At the r²SCAN level, Cu2SeS (R3m) shows a heat of formation of -0.1 eV/atom.